{"compound": "amorphous InGaZnO4 with a low mass density of 4.75 g cm⁻³", "system": "Zn atom (bonded to 4 O; 3.77 Å from the defect) at interstitial H (charge -1; as a hydroxyl; nearest metals Ga at 2.3 Å, Zn at 2.5 Å, Ga at 2.7 Å, Ga at 2.8 Å and Zn at 3.0 Å)", "method": "HSE06 on r2SCAN geometries", "remark": "such values missed their lab check; a learned potential made the glass; it may ionize in a larger cell; metals trap two of the electrons, and in HSE06 such forms are almost never as stable as charge +1; includes a lasting rearrangement of the glass", "quadrupole coupling C_Q of ⁶⁷Zn [MHz]": 38.8}